Simulation summary

[r2SCAN meta-GGA] NdMgSn (#139): colour CIELAB (L*) = 72, colour CIELAB (a*) = 1, colour CIELAB (b*) = 0.00, colour CIELAB (C*) = 1
[r2SCAN meta-GGA] MgNiIn (Fddd): colour CIELAB (L*) = 78, colour CIELAB (a*) = 4, colour CIELAB (b*) = 0.00, colour CIELAB (C*) = 4
[r2SCAN+rVV10] BaLaSe2 (#166): colour CIELAB (L*) = 34, colour CIELAB (a*) = 16, colour CIELAB (b*) = -6, colour CIELAB (C*) = 18
[r2SCAN meta-GGA] Sc4Rh5Al (#123): colour CIELAB (L*) = 74, colour CIELAB (a*) = 2, colour CIELAB (b*) = 16, colour CIELAB (C*) = 16
[r2SCAN meta-GGA] Sc3Au2Ga3 (#63): colour CIELAB (L*) = 74, colour CIELAB (a*) = 2, colour CIELAB (b*) = 2, colour CIELAB (C*) = 4
[r2SCAN meta-GGA] Ti5Mn4Ga (#123): colour CIELAB (L*) = 78, colour CIELAB (a*) = 0.00, colour CIELAB (b*) = 1, colour CIELAB (C*) = 1
[r2SCAN+rVV10] Y3SnTe2 (#71): colour CIELAB (L*) = 67, colour CIELAB (a*) = 0.00, colour CIELAB (b*) = 2, colour CIELAB (C*) = 2
[r2SCAN meta-GGA] Ta2GaAl (#63): colour CIELAB (L*) = 77, colour CIELAB (a*) = 2, colour CIELAB (b*) = 2, colour CIELAB (C*) = 3